Calculated properties

Crystal	Symmetry	System	Method	Remark	Result	lab value
tetragonal intermetallic ScPt$_{12}$Sn$_3$	P4/mmm	neutral scandium on the tin site (site 1 of 2), 32-atom cell	LDA	-	DOS within ~0.4 eV of E$_F$ 0.487 states/eV per atom	-
orthorhombic intermetallic YGa$_4$	Imma	(1 0 0) face, 4.4 Å film	HSE06	-	DOS within ~0.2 eV of E$_F$ 0.286 states/eV per atom	-
orthorhombic intermetallic Ru$_2$CoPtAl$_4$	Cmmm	neutral aluminum on the ruthenium site, 32-atom cell	r2SCAN	-	maximum change in position of a host atom 0.140 angstrom	-
hexagonal ordered PdIn$_{0.5}$Ga$_{0.5}$	P6$_3$/mmc	-	r²SCAN+SOC	doubtful: it includes the strain energy of another functional's geometry	ΔH$_f$ -0.60 eV atom⁻¹	-
Pb4SnSe2Te3	Fmm2	Sb substituting for Pb (site 3 of 4), 1 in 12	r2SCAN	-	calculated highest occupied to lowest unoccupied eigenvalue gap 0.000 eV	-
tetragonal Ti$_4$CO	I4$_1$md	(1 1 0) face, 4.9 Å film	r2SCAN	-	electron work function 3.33 eV	-
cubic molybdenum cobalt gallium selenide (Mo$_4$CoGaSe$_8$)	F$\bar{4}$3m	-	PBEsol	-	calculated band-gap energy 0.00 eV	-
orthorhombic intermetallic Sc$_6$Ir$_5$Pt	Cmmm	neutral missing iridium atom (site 2 of 3), 36-atom cell, from the pure elements	PBEsol	-	defect formation enthalpy ΔH$_f$ 1.91 eV	-
cuprite (Cu$_2$O)	-	indium dopant on a copper site, 1 in 32	HSE06	-	calculated largest gap near E$_F$ 1.821 eV; calculated highest occupied to lowest unoccupied eigenvalue gap 1.821 eV	undoped Cu2O (cuprite, Pn-3m): band gap 2.1 eV
monoclinic Rb$_8$Pt$_2$AsP$_3$	Cm	-	PBEsol	-	DOS within ~0.4 eV of E$_F$ 0.690 states/eV per atom; formation energy referenced to the R$\bar{3}$m phases of Rb$_4$PtAs$_2$ and Rb$_4$PtP$_2$ -0.094 meV atom⁻¹	-
monoclinic copper tin gallium oxide (CuSn$_2$GaO$_4$)	C2/m	(1 0 0) face, 11.3 Å film	HSE06	-	electron affinity (EA) 3.00 eV	-
monoclinic Pb$_4$SnSSe$_4$	C2/m	(0 1 0) face, 8.5 Å film	HISS	-	ionization energy 4.91 eV	-